Simulation summary

| Crystal | System | Theory | Remark | Result |
|---|---|---|---|---|
| B–O bond cleavage in adsorbed BO, leaving B* and O*, on NiAl(110) with mixed Al/Ni termination | - | optB88-vdW//rev-vdW-DF2 | not checked against measurements | energy of reaction with all species adsorbed separately 0.62 eV |
| CH<sub>2</sub>CCH* → CH<sub>2</sub>C* + CH* on Al/Rh-terminated RhAl(110) | - | optB88-vdW//rev-vdW-DF2 | not checked against measurements | energy of reaction with all species adsorbed separately 1.01 eV |
| the reaction Ir(MeCp)(cod)* + O* → Ir(cyclo[C(CH2)CHCHCHCH])(cod)* + OH* on Ir(211) | cod: 1,5-cyclooctadiene | optB88-vdW//rev-vdW-DF2 | this method puts whole depositions too far uphill | energy of reaction with all species adsorbed separately -0.62 eV |
| Ti(0001) with 0.8 Br per nm² on its terrace | etch step *TiBr2 + *Br → TiBr3(g) (the Ti is an adatom, and takes Br from the terrace), 1.19 nm² cell | RPBE//r2SCAN+rVV10 | not checked against measurements; its electronic state is in doubt; other bonds change too; r2SCAN+rVV10's magnetism here may be an artefact; the open-shell product is less sure | ΔE<sub>rxn</sub> (to separated products) 3.78 eV; reaction energy of the product desorption step 3.55 eV; energy to desorb the gaseous product from its lowest-energy adsorbed form found 3.48 eV |
| the reaction Ta(NH)Cl3* → Ta(HCl)NCl2* on N-terminated ε-TaN(10-11) | - | optB88-vdW//rev-vdW-DF2 | this method puts whole depositions too far uphill | energy of reaction with all species adsorbed separately 1.65 eV |
| the reaction CHC* → CH* + C* on Si-terminated PtSi(011) (axes b < a < c) | - | rev-vdW-DF2 | not checked against measurements; the surface itself rearranges | energy of reaction with all species adsorbed separately 1.91 eV |
| Ru(0001) whose terrace holds 1.0 Cl atoms per nm² | etch step *RuO2Cl + *Cl → RuO2Cl2(g) (the Ru is an adatom, and takes Cl from the terrace), in-plane supercell area: 1.01 nm2 | r2SCAN+rVV10 | not checked against measurements; the initial surface has a lower form | ΔE<sub>rxn</sub> (to separated products) 6.47 eV |
| dissociation of adsorbed MoOBr<sub>3</sub> into MoBr<sub>3</sub>* and O* on Si-terminated Mo<sub>3</sub>Si(110) | - | rev-vdW-DF2 | this method puts whole depositions too far uphill | energy of reaction with all species adsorbed separately -0.12 eV |
| reaction Ru(Me-amd)(CO)2* → Ru(Me-amd)(CO)* + CO* on Ru/Si-terminated CsCl-type RuSi(110) | Me-amd: N,N'-dimethylacetamidinate | RPBE//rev-vdW-DF2 | this method puts whole depositions too far uphill | energy of reaction with all species adsorbed separately -0.18 eV |
| elementary step NH* → H* + N* on NH/Rh(111) (7.9 NH nm⁻² preadsorbed) | periodic surface cell of 1.01 square nanometres | r2SCAN+rVV10//rev-vdW-DF2 | not checked against measurements; the slab's lower magnetic state isn't used | energy of reaction with all species adsorbed separately 0.24 eV |
| β-Si<sub>3</sub>N<sub>4</sub>(0001) bearing 6.0 NH<sub>2</sub> groups and 6.0 NH groups per nm² | reaction N-SiH(NMe2)2* + H → N-Si(NMe2)2* + H2 (hydrogen abstraction by a radical; following N-H* + SiH(NMe2)3 → N-SiH(NMe2)2* + HNMe2; the grafted Si is bonded to one NH of the surface), 1.50 nm² simulation cell | r2SCAN+rVV10 | not checked against measurements | reaction energy after desorption of the gaseous product, relative to the separated reactants -0.59 eV; reaction energy ΔE, separated reactants → separated products, at the most favorable site found -0.64 eV; reaction energy excluding product desorption (separated reactants to adsorbed products) -0.64 eV; E<sub>des</sub> (product) 0.05 eV |
| reaction SiOC(CH3)(CHC(CH3)(O))* → acac* + Si* on Co/Si-terminated CoSi(100) | acac: acetylacetonate | optB88-vdW//rev-vdW-DF2 | not checked against measurements | energy of reaction with all species adsorbed separately 0.11 eV |
| loss of one H atom from adsorbed CH<sub>4</sub> to the surface, forming CH<sub>3</sub>* and H*, on Al-terminated CuAl<sub>2</sub>(001) (θ phase) | - | optB88-vdW//rev-vdW-DF2 | not checked against measurements | energy of reaction with all species adsorbed separately 0.13 eV |
| pristine Mo(110) | reaction [C2H5O]* + Mo(CO)6 → [C2H5O]Mo(CO)5* + CO at a full inhibitor layer of ethanol (bound by EtOH → C2H5O* + ½ H2; 5.9 per nm²), 1.54 nm² periodic slab model | r2SCAN+rVV10 | not checked against measurements | reaction energy from the separated reactants to the adsorbed products -1.07 eV |
| Ti(CH₃CH(CH₂)CH₃)I3(ad) → TiI₃(ad) + CH₃CH(CH₂)CH₃(ad) (γ-TiAl(110) slab, Al termination) | - | RPBE//rev-vdW-DF2 | this method puts whole depositions too far uphill | energy of reaction with all species adsorbed separately -0.33 eV |
| the reaction SiBr3CH3* → SiBr3* + CH3* on Si-terminated NbSi2(10-12) | - | rev-vdW-DF2 | not checked against measurements | energy of reaction with all species adsorbed separately -0.83 eV |